Computed values

Task: estimate the rev-vdW-DF2 result for the surface reaction NH<sub>3</sub>_ads → NH<sub>2</sub>_ads + H_ads on single-crystal Rh(100) (remark: this method missed its lab check).
Answer: activation barrier from the adsorbed reactant 0.98 eV and energy of the transition state relative to the gas-phase reactant -0.19 eV

Q: What does RPBE ΔSCF on r2SCAN+rVV10 geometries give for a C atom (in CO; bonded to O, and to Ir of the surface) of reacted Cr(CO)6 (split into C4CrO4 (on Ir), CO2 (with O from the slab, with no bond to the surface) and CO (on Ir)) on Ir(111) with one fcc-bound O atom per four top-layer Ir atoms (2×2 periodicity) (coverage 0.98 per nm²) (remark: not checked against measurements; other products may be lower)?
A: The core-level C 1s binding-energy shift (relative to C bonded to O and Cr in gaseous Cr(CO)6, after adding the adsorbate-free surface's work function) is -1.81 eV.

Task: estimate the r2SCAN result for an O atom (bonded to 3 In; 3.32 Å from the defect) at an O vacancy with one H 2.3 Å away (charge -1; as H on metal; the missing O was bonded to 3 In and 1 Ga; the metals nearest to the vacant site are In at 1.9 Å, In at 1.9 Å, Ga at 2.1 Å, In at 2.6 Å and Ga at 3.6 Å) in non-crystalline InGaZnO<sub>4</sub> (remark: such values missed their lab check; a learned potential made the glass; it may ionize in a larger cell; metals trap two of the electrons, and in HSE06 such forms are almost never as stable as charge +1).
Answer: quadrupole coupling C_Q of ¹⁷O 4.68 MHz and field-gradient asymmetry η 0.71

Q: What does HSE06 give for N/Cl anion-codoped Pca21 ZrO<sub>2</sub>, N on 1.56% and Cl on 1.56% of the anion sublattice (stress-free, Zr32O62NCl cell, single domain, axis 1 the long one and 3 along the polarization as counted from fluorite) (remark: not checked against measurements)?
A: The piezoelectric constant d33 is -1.8 pm/V, the piezoelectric constant d31 is -4.9 pm/V, the piezoelectric constant d32 is -2.7 pm/V, the piezoelectric constant d15 is -4.6 pm/V, the piezoelectric constant d24 is 7.1 pm/V and the piezoelectric constant d33,f of a clamped film (along c) is -3.81 pm/V.